Calculated properties

formula, symmetry, method, result
HoMnGe, "Pnma, orthorhombic", r²SCAN, per-atom electron population of the occupied Ho(5d) states 2.3; occupied Ho 5d band center relative to the Fermi level -2.31 eV; per-atom electron population of the occupied Mn(3d) states 5.5; occupied Mn 3d band center relative to the Fermi level -3.14 eV; per-atom electron population of the occupied Ge(4s) states 1.4; occupied Ge 4s band center relative to the Fermi level -9.03 eV
Y2Cu3AuAl4, P-4m2, r²SCAN, per-atom electron population of the occupied Y(4d) states 2.2; occupied Y 4d band center relative to the Fermi level -2.11 eV; per-atom electron population of the occupied Cu(3d) states 9.7; occupied Cu 3d band center relative to the Fermi level -3.53 eV; per-atom electron population of the occupied Au(5d) states 9.6; occupied Au 5d band center relative to the Fermi level -5.65 eV
Cs2BeI5, "Cm, monoclinic", r2SCAN+rVV10, per-atom electron population of the occupied Cs(5p) states 6.0; occupied Cs 5p band center relative to the Fermi level -8.14 eV; per-atom electron population of the occupied I(5p) states 5.3; occupied I 5p band center relative to the Fermi level -2.00 eV
LaPtZn2, "Cmcm, orthorhombic", r²SCAN, per-atom electron population of the occupied La(5d) states 2.6; occupied La 5d band center relative to the Fermi level -2.70 eV; per-atom electron population of the occupied La(4f) states 0.2; occupied La 4f band center relative to the Fermi level -1.96 eV; per-atom electron population of the occupied Pt(5d) states 9.1; occupied Pt 5d band center relative to the Fermi level -3.56 eV
Ba4AsPCl2, "P2/m, monoclinic", r2SCAN+rVV10, per-atom electron population of the occupied Ba(5p) states 6.0; centre of gravity of the occupied Ba 5p states with respect to the top of the valence band -12.86 eV; per-atom electron population of the occupied As(4s) states 1.8; centre of gravity of the occupied As 4s states with respect to the top of the valence band -8.29 eV; per-atom electron population of the occupied As(4p) states 5.0; centre of gravity of the occupied As 4p states with respect to the top of the valence band -0.36 eV
RbHC4O4Cl6, "C2/c, monoclinic", r2SCAN+rVV10, per-atom electron population of the occupied O(2p) states 4.7; centre of gravity of the occupied O 2p states with respect to the top of the valence band -3.03 eV; per-atom electron population of the occupied Cl(3p) states 5.0; centre of gravity of the occupied Cl 3p states with respect to the top of the valence band -2.16 eV
La2Pt3AgAl4, P-4m2, r²SCAN, per-atom electron population of the occupied La(5d) states 2.1; occupied La 5d band center relative to the Fermi level -2.44 eV; per-atom electron population of the occupied La(4f) states 0.2; occupied La 4f band center relative to the Fermi level -1.93 eV; per-atom electron population of the occupied Pt(5d) states 9.0; occupied Pt 5d band center relative to the Fermi level -3.64 eV
La2PdPtAu, P21/m, r²SCAN, per-atom electron population of the occupied Pt(5d) states 8.9; occupied Pt 5d band center relative to the Fermi level -3.35 eV; per-atom electron population of the occupied Au(5d) states 9.6; occupied Au 5d band center relative to the Fermi level -4.91 eV
Ba8PdAu3, "R-3m, rhombohedral", r2SCAN+rVV10, per-atom electron population of the occupied Ba(5p) states 6.0; occupied Ba 5p band center relative to the Fermi level -14.47 eV; per-atom electron population of the occupied Pd(4d) states 9.7; occupied Pd 4d band center relative to the Fermi level -3.05 eV; per-atom electron population of the occupied Au(5d) states 9.8; occupied Au 5d band center relative to the Fermi level -4.95 eV
Pd8AuGa2, C2/m, r²SCAN, per-atom electron population of the occupied Ga(4p) states 2.0; occupied Ga 4p band center relative to the Fermi level -3.98 eV
AgNi2S3, "P-3m1, trigonal", r²SCAN, per-atom electron population of the occupied Ag(4d) states 9.8; occupied Ag 4d band center relative to the Fermi level -3.67 eV; per-atom electron population of the occupied Ni(3d) states 8.6; occupied Ni 3d band center relative to the Fermi level -2.08 eV; per-atom electron population of the occupied S(3p) states 4.6; occupied S 3p band center relative to the Fermi level -3.68 eV
Ba3SmRu2O9, P63/mmc, r²SCAN, per-atom electron population of the occupied O(2p) states 5.0; centre of gravity of the occupied O 2p states with respect to the top of the valence band -3.30 eV
FeCuGe, "P4/nmm, tetragonal", r²SCAN, per-atom electron population of the occupied Fe(3d) states 6.8; occupied Fe 3d band center relative to the Fermi level -2.73 eV; per-atom electron population of the occupied Cu(3d) states 9.7; occupied Cu 3d band center relative to the Fermi level -3.39 eV; per-atom electron population of the occupied Ge(4s) states 1.6; occupied Ge 4s band center relative to the Fermi level -8.89 eV
In3(BF4)2, "R-3m, rhombohedral", r²SCAN, per-atom electron population of the occupied In(5s) states 1.6; occupied In 5s band center relative to the Fermi level -3.99 eV; per-atom electron population of the occupied In(5p) states 0.9; occupied In 5p band center relative to the Fermi level -3.39 eV; per-atom electron population of the occupied B(2p) states 0.8; occupied B 2p band center relative to the Fermi level -9.07 eV
niobium dioxide chloride (NbO2Cl), "Pnma, orthorhombic", r2SCAN+rVV10, per-atom electron population of the occupied Nb(4d) states 2.5; centre of gravity of the occupied Nb 4d states with respect to the top of the valence band -3.81 eV; per-atom electron population of the occupied O(2p) states 4.8; centre of gravity of the occupied O 2p states with respect to the top of the valence band -2.94 eV; per-atom electron population of the occupied Cl(3p) states 5.4; centre of gravity of the occupied Cl 3p states with respect to the top of the valence band -1.27 eV
Sc4Nb2Al3C3, C2/c, r²SCAN, per-atom electron population of the occupied C(2p) states 3.3; occupied C 2p band center relative to the Fermi level -3.02 eV
La2SnSb, "Cmcm, orthorhombic", r2SCAN+rVV10, per-atom electron population of the occupied La(5d) states 2.1; per-atom electron population of the occupied La(4f) states 0.1; occupied La 4f band center relative to the Fermi level -1.55 eV; per-atom electron population of the occupied Sn(5s) states 1.4; occupied Sn 5s band center relative to the Fermi level -7.16 eV; per-atom electron population of the occupied Sn(5p) states 2.8
Tutton salt Tl2Co(SeO4)2·6H2O, -, r2SCAN+U, per-atom electron population of the occupied Tl(6s) states 2.0; centre of gravity of the occupied Tl 6s states with respect to the top of the valence band -2.84 eV; per-atom electron population of the occupied Tl(6p) states 0.4; centre of gravity of the occupied Tl 6p states with respect to the top of the valence band -2.96 eV; per-atom electron population of the occupied Co(3d) states 7.2; centre of gravity of the occupied Co 3d states with respect to the top of the valence band -1.93 eV
YMg3Rh4, "P4/mmm, tetragonal", r²SCAN, per-atom electron population of the occupied Y(4d) states 2.3; occupied Y 4d band center relative to the Fermi level -2.45 eV; per-atom electron population of the occupied Rh(4d) states 8.7; occupied Rh 4d band center relative to the Fermi level -1.87 eV
IrP2, P21/c, r²SCAN, per-atom electron population of the occupied Ir(5d) states 7.8; centre of gravity of the occupied Ir 5d states with respect to the top of the valence band -3.62 eV; per-atom electron population of the occupied P(3p) states 3.4; centre of gravity of the occupied P 3p states with respect to the top of the valence band -4.14 eV
Ti2SbTe2, "R-3m, rhombohedral", r2SCAN+rVV10, per-atom electron population of the occupied Ti(3d) states 2.9; occupied Ti 3d band center relative to the Fermi level -2.29 eV; per-atom electron population of the occupied Sb(5s) states 1.6; occupied Sb 5s band center relative to the Fermi level -10.13 eV; per-atom electron population of the occupied Sb(5p) states 3.8; occupied Sb 5p band center relative to the Fermi level -3.44 eV
W3Cr3B4, Amm2, r²SCAN, per-atom electron population of the occupied W(5d) states 4.9; occupied W 5d band center relative to the Fermi level -4.16 eV; per-atom electron population of the occupied Cr(3d) states 5.1; occupied Cr 3d band center relative to the Fermi level -2.60 eV; per-atom electron population of the occupied B(2p) states 2.6; occupied B 2p band center relative to the Fermi level -4.98 eV
Co6Ge2B, "Amm2, orthorhombic", r²SCAN, per-atom electron population of the occupied B(2p) states 2.8; occupied B 2p band center relative to the Fermi level -4.84 eV
Na3AuO3, P42/mnm, r²SCAN, per-atom electron population of the occupied Au(5d) states 8.8; centre of gravity of the occupied Au 5d states with respect to the top of the valence band -4.16 eV; per-atom electron population of the occupied O(2p) states 5.1; centre of gravity of the occupied O 2p states with respect to the top of the valence band -1.98 eV
ordered Sc5As1.5P1.5, "P-62m, hexagonal", r²SCAN, per-atom electron population of the occupied Sc(3d) states 2.0; occupied Sc 3d band center relative to the Fermi level -2.03 eV; per-atom electron population of the occupied As(4s) states 1.5; occupied As 4s band center relative to the Fermi level -11.85 eV; per-atom electron population of the occupied As(4p) states 4.0; occupied As 4p band center relative to the Fermi level -3.84 eV
Ca3Ni7Cu2, "R-3m, rhombohedral", r²SCAN, per-atom electron population of the occupied Ni(3d) states 9.0; occupied Ni 3d band center relative to the Fermi level -1.67 eV; per-atom electron population of the occupied Cu(3d) states 9.8; occupied Cu 3d band center relative to the Fermi level -3.12 eV
Ca3ZnIn12, P4/mmm, r²SCAN, per-atom electron population of the occupied Zn(3d) states 10; occupied Zn 3d band center relative to the Fermi level -7.55 eV; per-atom electron population of the occupied In(5s) states 1.3; occupied In 5s band center relative to the Fermi level -4.99 eV; per-atom electron population of the occupied In(5p) states 2.1; occupied In 5p band center relative to the Fermi level -2.96 eV
Y2AuAl8, "P4/mmm, tetragonal", r²SCAN, per-atom electron population of the occupied Y(4d) states 2.7; occupied Y 4d band center relative to the Fermi level -2.68 eV; per-atom electron population of the occupied Au(5d) states 9.5; occupied Au 5d band center relative to the Fermi level -7.04 eV; per-atom electron population of the occupied Al(3p) states 2.1; occupied Al 3p band center relative to the Fermi level -3.66 eV
Sc6RuAs2, "P-62m, hexagonal", r²SCAN, per-atom electron population of the occupied As(4p) states 4.1; occupied As 4p band center relative to the Fermi level -3.63 eV
Y3Ru3Ge2Si, P-62m, r²SCAN, per-atom electron population of the occupied Ge(4p) states 3.0; occupied Ge 4p band center relative to the Fermi level -2.38 eV; per-atom electron population of the occupied Si(3p) states 2.7; occupied Si 3p band center relative to the Fermi level -3.73 eV
Ba2RhIn, Amm2, r²SCAN, per-atom electron population of the occupied In(5p) states 2.7; occupied In 5p band center relative to the Fermi level -1.65 eV
Y9Pt13, "C2/m, monoclinic", r²SCAN, per-atom electron population of the occupied Y(4d) states 2.0; occupied Y 4d band center relative to the Fermi level -3.13 eV; per-atom electron population of the occupied Pt(5d) states 9.0; occupied Pt 5d band center relative to the Fermi level -3.28 eV